tetragonal CaIF (P4/nmm) | rev-vdW-DF2 | volumetric mass density 4.30 g cm⁻³ | E_hull (compound itself excluded from the hull) -10 meV per atom